DFT results

PBE+D3(BJ) predicts that sulfur at the bromine position (S$_\text{Br}$) in Al$_{2}$Se$_{2}$ClBr (Pmm2) (at a (001) biaxial strain of -1.2% (ordered structure's axes), site fraction 1/4) has a length of lattice vector a of 3.487 angstrom, a b-axis length of 5.110 angstrom, a cell parameter along the c axis of 7.491 angstrom, an avg. dopant–NN distance (2 neighbors) of 2.231 angstrom and an atomic volume change ΔΩ/Ω$_{0}$ of -0.095 %.
r²SCAN gives the (001) surface of CaI$_{2}$ (calcium iodide) (Pnnm) (11.4-Å-thick slab) an average nearest-neighbor distance of 3.067 angstrom, a film thickness (nucleus to nucleus) of 9.506 angstrom and a minimum nearest-neighbour distance of 3.013 angstrom.
GGA-PBE gives the (001) surface of orthorhombic platinum silicide (5.9-Å-thick slab) a work function φ of 4.68 eV. Experiment gives PtSi (Pnma) a work function of 4.97 eV.
MACE-MPA-0+D3(BJ) (machine-learned potential) predicts that the (010) surface of MgHf$_{2}$O$_{5}$ (Cmcm) (10.3-Å-thick slab) has a surface energy per unit area of 1.83 J/m2.
GGA-PBEsol gives beta-molybdenum diboride a N(E) within ~0.4 eV of E$_{F}$ of 0.292 states/eV per atom.
GGA-PBEsol gives ordered Hf$_{0.5}$Zr$_{0.5}$S$_{2}$ (P2$_{1}$/m) a cell volume per atom of 19.5 Å³ per atom.
GGA-PBEsol predicts that the (010) surface of ordered InSb$_{0.5}$As$_{0.5}$ (Cm) (13.4-Å-thick slab) has an electron affinity of 4.16 eV.
GGA-PBE gives Y2ScAlO6 (R-3) a theoretical density of 4.931 g cm⁻³, an average nearest-neighbor distance of 2.006 angstrom, a length of lattice vector a of 5.520 angstrom, a cell parameter along the c axis of 13.24 angstrom and an average bond length from Y to its 3 closest atoms of 2.233 angstrom.
RPBE gives the (001) surface of Ti$_{2}$N (dititanium nitride) (I4$_{1}$/amd) (4.4-Å-thick slab) a work function φ of 3.09 eV.
GGA-PBEsol predicts that Pt$_{2}$Sn$_{3}$ (P6$_{3}$/mmc) has a ΔE$_{f}$ of -0.54 eV/atom.
optB88-vdW predicts that a sheet of WMo2S2Se4 (Cm) (1 layer) has a valence band maximum below the vacuum level of 5.59 eV.
PW91 predicts that PdSe (palladium(II) selenide) (P6$_{3}$/mmc) has a N(E) within ~0.2 eV of E$_{F}$ of 0.463 states/eV per atom.
GGA-PBE predicts that the (001) surface of Fe$_{2}$N (diiron nitride) (Pbcn) (4.7-Å-thick slab) has an average nearest-neighbor distance of 1.874 angstrom, a film thickness (nucleus to nucleus) of 3.001 angstrom and a minimum nearest-neighbour distance of 1.873 angstrom.
PBEsol+D3(BJ) gives tin at the gallium position (Sn$_\text{Ga}$) in zincblende gallium nitride (F$\bar{4}$3m) (substituted fraction x = 1/16) a theoretical widest gap in the density of states around E$_{F}$ of 1.437 eV and a theoretical gap between the highest occupied and lowest unoccupied levels of 0.000 eV. As measured, undoped GaN (zincblende, F-43m) has a band gap of 3.3 eV (0 K, direct).
r²SCAN gives a neutral gallium-on-hafnium antisite defect (Ga$_\text{Hf}$) in Hf$_{3}$Ti$_{2}$Ga$_{3}$ (P6$_{3}$/mcm) (supercell of 32 atoms) a N(E) within ~0.4 eV of E$_{F}$ of 0.733 states/eV per atom.
r²SCAN gives iron at the nickel position (Fe$_\text{Ni}$) (next to 1 Ge, 6 Ni and 6 Si) in ordered NiGe$_{0.25}$Si$_{0.75}$ (R3) (25% Fe doping) a length of lattice vector a of 6.313 angstrom, a cell parameter along the c axis of 7.829 angstrom, an avg. dopant–NN distance (13 neighbors) of 2.569 angstrom and an atomic volume change ΔΩ/Ω$_{0}$ of -2.402 %.
GGA-PBE gives PtPdCo$_{2}$Si$_{4}$ (Pm) an average bond length from Si to its 6 closest atoms of 2.422 angstrom.
GGA-PBEsol gives silver at the copper position (Ag$_\text{Cu}$) in B2 PdCu (Pm$\bar{3}$m) (substituted fraction x = 1/16) a length of lattice vector a of 2.976 angstrom, an avg. dopant–NN distance (8 neighbors) of 2.650 angstrom and an atomic volume change ΔΩ/Ω$_{0}$ of 1.399 %.
LAK gives rucklidgeite (PbBi2Te4) (R-3m) a harmonic average of the effective mass of holes over crystal directions of 0.183 m₀.
HSE06@PBE gives a neutral bromine monovacancy (V$_\text{Br}$) in Li$_{6}$O$_{2}$ClBr (P4/mmm) (supercell of 40 atoms) a theoretical widest gap in the density of states around E$_{F}$ of 3.070 eV, a theoretical gap between the highest occupied and lowest unoccupied levels of 1.016 eV, a total spin moment m$_{s}$ of the cell of 1 μ_B and a maximum local spin moment of 0.010 μ_B.
DFT-LDA gives a sheet of HfTaSe$_{4}$ (C2/m) (N = 2 layers) a N(E) within ~0.2 eV of E$_{F}$ of 0.348 states/eV per atom.
r²SCAN+D3(BJ) gives a sheet of VF$_{4}$ (vanadium tetrafluoride) (P2$_{1}$/c) (N = 2 layers) a net spin moment of 0.20 Bohr magnetons per atom.
DFT-LDA gives a sheet of ordered Sb$_{2}$Se$_{1.5}$S$_{1.5}$ a valence band maximum below the vacuum level of 5.27 eV.
HSE03 predicts that TaNb3P4 (C2) (remark: doubtful: it includes the strain energy of another functional's geometry) has an energy of mixing ΔE$_{mix}$ (reference states: NbP and TaP, both in space group I41md) of -0.841 meV/atom.